interstitial oxygen near the interface between amorphous ZrO2 and the underlying amorphous Al2O3, a-Al2O3, 0.2 Å from interface 2, neighbours 1 Al + 1 O + 2 Zr at q = 0, 1 Al + 2 Zr at q = -2 | hybrid DFT (HSE06) (remark: one site in one model; a metastable level; not converged with the cell's size; this method missed its lab check) | defect level (-1/-2) above E_V of a-ZrO2 1.76 eV | (-1/-2) charge transition level below the CBM of amorphous ZrO2 3.30 eV | defect level (-1/-2) above E_V of a-Al2O3 1.37 eV | (-1/-2) charge transition level below the CBM of amorphous Al2O3 4.07 eV